Calculated properties

| crystal | system | theory | remark | transition-state energy relative to the gas-phase reactant [eV] |
|---|---|---|---|---|
| HCl(ads) → Cl(ads) + H(ads) on Mo(110) at 8.0 nm⁻² N precoverage | 1.12 nm² cell | optB88-vdW//rev-vdW-DF2 | the same calculation in rev-vdW-DF2 missed its lab check on clean surfaces' barriers; any barrier to entering the layer is left out | 0.31 |